When MgCoTi2O6 (R3) is calculated with LDA (remark: doubtful: it includes the strain energy of another functional's geometry), the formation energy referenced to the R-3 phases of CoTiO3 and MgTiO3 is 18.20 meV per atom.